{"formula": "bare rutile GeO2(110)", "case": "etch step *GeBr2 + HBr(g) → *GeBr2-Br + H (on 1 O) (HBr splitting its H-Br bond; once the site has reacted with 2 HBr), 1.07 nm² cell", "xc": "r2SCAN+rVV10", "remark": "sensitive to the slab's thickness; charges from the smooth valence density", "Bader charge of the reacting Ge atom at the transition state [e]": 1.96, "Bader charge of the reacting O atom at the transition state [e]": -1.26, "Bader charge of the reacting Br atom at the transition state [e]": -0.49, "Bader charge of the reacting H atom at the transition state [e]": 0.54}